Simulation summary

fcc Cu(110) surface, 5.1 Å film | AM05 (remark: doubtful) | electronic density of states near the Fermi level (within about 0.2 eV) 0.383 states/eV per atom
BaFe₂S₃(110) surface (Cmcm, #63), 6.8 Å film | PBE (remark: doubtful) | electronic density of states near the Fermi level (within about 0.2 eV) 0.811 states/eV per atom